[GGA-PBEsol] Mg2ZnCd3Se3Te3 [Cm]: v_L (polycrystal) = 3.586 km s⁻¹, transverse wave speed c_T in a polycrystalline solid = 1.745 km s⁻¹, elastic Debye temperature θ_D = 189.0 K
[LDA] Bi3Ga3InP [Pmm2, #25], in the unit cell of InGa3PSb3: theoretical band gap = 0.00 eV
[vdW-DF-cx] Ag2Cs2MgSe4Zn [C222, #21]: hole effective mass m_h* harmonically averaged over directions = 0.700 m0
[HSE] Sr-Y-Au-Ga compound SrYAu2Ga2 [P-3m1, #164]: E_f = -0.79 eV/atom
[LDA] AlGaS2Se [Cm, #8], +1% biaxial (100) strain at constant perpendicular cell length: theoretical band gap = 1.63 eV
[SevenNet-0 (machine-learned potential)] FeNi2Se4 [C2/m]: atomic volume = 16.6 Å^3/atom
[vdW-DF2] magnesium bismuth fluoride MgBi2F12 [P-1, #2]: electron effective mass m* = 0.92 m0
[PET-OMat-S (machine-learned potential)] Ge5C3 [Cm], -1% biaxial strain in the (001) plane (remark: without LO-TO splitting): top zone-centre optical mode = 957 cm⁻¹
[LDA] B2S3 (boron sulfide) [Cmc21, #36], under uniaxial strain of +1% in the [100] direction, other dimensions fixed: ΔE vs. the undeformed cell = 0.709 meV per atom, uniaxial stress (+ tensile, − compressive) = 1.799 GPa
[SOGGA11-X] Al2As4BGa [Pmm2, #25]: theoretical band gap = 3.13 eV
[PET-OMAD-S (machine-learned potential)] Ta-Nb-Cu-Al compound TaNbCu3Al3 [P4mm, #99]: bulk modulus = 137 GPa
[HSE] Hf6NiSb2 [P-62m], on the lattice of Hf6NiGa2: theoretical band gap = 0.00 eV